DFT results

Within DFT-PBEsol, LuAgMo2O8 [P-3m1] (at 5 GPa) (remark: doubtful) is found to have a hole effective mass mh* harmonically averaged over directions of 4.807 m_e. SrY2S3 [Immm] was studied in rSCAN (remark: doubtful: it includes the strain energy of another functional's geometry), where its E_f equals -2.29 eV atom⁻¹. Mo3Pd [No. 223] (on the lattice of Nb3Pd) was studied in DFT-PBEsol, where its ν (Hill average) equals 0.346, its longitudinal sound velocity vl (polycrystalline) equals 4.814 km/s, its transverse elastic wave velocity in the polycrystal equals 2.338 km/s and its elastic-constant Debye temperature TD equals 304.8 K. Within DFT-r2SCAN, Na6CrFeSi2C2O14 [No. 6] (remark: not the ground state) is found to have a volume per atom of 11.5 Å^3/atom.